Calculated properties

Formula & Symmetry & System & Functional & Result \\
\hline
Ag$_5$CrF$_8$ & R$\bar{3}$m, rhombohedral & - & PBE+U & formation energy per atom -1.72 eV/atom \\
Li$_2$ClBr & P3m1, trigonal & under biaxial strain of +2% in the (0001) plane & DFT-PBEsol & unit cell dimension a 4.089 Å; cell parameter along the c axis 6.253 Å; density ρ 2.371 g/cm^3; mean nearest-neighbor separation 2.401 Å; smallest first-neighbour distance of chlorine 2.345 Å; maximum first-shell bond length around chlorine 2.425 Å \\
GaAl$_5$N$_3$As$_3$ & P3m1, trigonal & - & DFT-PBEsol & elastic modulus C$_{33}$ 190.0 GPa; elastic modulus C$_{44}$ 42.73 GPa; Voigt-Reuss-Hill Poisson ratio ν$_{VRH}$ 0.309; polycrystalline longitudinal sound velocity 6.287 km s⁻¹; transverse sound velocity v$_t$ of the polycrystalline aggregate 3.302 km s⁻¹; Debye temperature derived from elastic moduli 437.5 K \\
Pd$_3$NiGe$_2$Si$_2$ & Pm, monoclinic & - & MACE-MPA-0 (machine-learned potential) & bulk modulus K 129 GPa \\